[PBEsol+D3(BJ)] triclinic SeS₂ (selenium disulfide) [P1, #1], iodine incorporated on the sulfur sublattice (I_S) (site 1 of 4), I doping level: 6.25%: total magnetic moment per cell = 1 μB, max. atomic spin moment m_s = 0.292 μB
[r²SCAN] trigonal K₂IrF₆ (potassium hexafluoroiridate(IV)) [P3̄m1, #164], neutral helium at an interstitial site (Heᵢ), cell size N_atoms = 27 (remark: doubtful): total magnetic moment per cell = 3 μB
[r²SCAN+rVV10] orthorhombic WMo₃S₄Se₄ [Pmm2, #25], neutral molybdenum on the selenium site (Mo_Se) (next to 3 Mo), cell size N_atoms = 24: total magnetic moment per cell = 2 μB, max. atomic spin moment m_s = 1.953 μB
[GGA-PBEsol] rhombohedral BaOsF₆ [R3̄m, #166], lead incorporated on the barium sublattice (Pb_Ba), substituted fraction x = 1/4: total magnetic moment per cell = 8 μB, max. atomic spin moment m_s = 1.146 μB
[MS-PBEl] monoclinic gadolinium niobate, bromine incorporated on the oxygen sublattice (Br_O) (3-fold site), substituted fraction x = 1/16: total magnetic moment per cell = 29 μB, max. atomic spin moment m_s = 6.830 μB
[GGA-PBEsol] tetragonal BeZn₄S₅ [I4̄m2, #119], copper incorporated on the zinc sublattice (Cu_Zn) (site 2 of 2), substituted fraction x = 1/20 (remark: doubtful: the moment doesn't fit the electron count, so bands are partly filled on this k-mesh): total magnetic moment per cell = 0.846 μB, max. atomic spin moment m_s = 0.258 μB
[mTASK] monoclinic SmMoO₄Cl [C2/m, #12], nitrogen incorporated on the oxygen sublattice (N_O) (site 1 of 3), N doping level: 12.5%: total magnetic moment per cell = 11 μB, max. atomic spin moment m_s = 4.918 μB
[GGA-PBEsol] CdAt₂, neutral astatine on the cadmium site (At_Cd) in a sheet, cell size N_atoms = 36: total magnetic moment per cell = 3 μB, max. atomic spin moment m_s = 0.962 μB
[r²SCAN] rhombohedral perovskite potassium niobate, germanium incorporated on the niobium sublattice (Ge_Nb), substituted fraction x = 1/7: total magnetic moment per cell = 1 μB, max. atomic spin moment m_s = 0.056 μB
[TASK] Ga2Al3N5 [I4/mmm], Zn substituting for Al (site 1 of 2), 1 in 15 (remark: doubtful: the moment doesn't fit the electron count, so bands are partly filled on this k-mesh): total magnetic moment per cell = 0.698 μB, max. atomic spin moment m_s = 0.052 μB
[LDA] monoclinic Hf₃ZrS₅Te₃ [Pm, #6], neutral hafnium vacancy (V_Hf) (4-fold site), cell size N_atoms = 24: total magnetic moment per cell = 0.002 μB, max. atomic spin moment m_s = 0.000 μB
[r²SCAN] Mg3BN3 [P63/mmc], Se substituting for B, 1 in 8: total magnetic moment per cell = 1 μB, max. atomic spin moment m_s = 0.191 μB
[r²SCAN+D4] cubic CaF₂ (calcium fluoride) [Fm3̄m, #225], oxygen incorporated on the fluorine sublattice (O_F), O doping level: 6.25%: total magnetic moment per cell = 1 μB, max. atomic spin moment m_s = 0.881 μB
[r²SCAN+rVV10] orthorhombic Rb₂CuVS₄ [Fddd, #70], titanium incorporated on the vanadium sublattice (Ti_V), substituted fraction x = 1/4: total magnetic moment per cell = 0.983 μB, max. atomic spin moment m_s = 0.152 μB
[GGA-PBEsol] rhombohedral HgGeF₆ [R3̄, #148], sulfur incorporated on the fluorine sublattice (S_F), substituted fraction x = 1/24: total magnetic moment per cell = 1 μB, max. atomic spin moment m_s = 0.631 μB
[r²SCAN+D3(BJ)-ATM] triclinic Cd₁₀SSe₅Te₄ [P1, #1], arsenic incorporated on the tellurium sublattice (As_Te) (site 1 of 4), substituted fraction x = 1/8 (remark: doubtful: the moment doesn't fit the electron count, so bands are partly filled on this k-mesh): total magnetic moment per cell = 0.556 μB, max. atomic spin moment m_s = 0.161 μB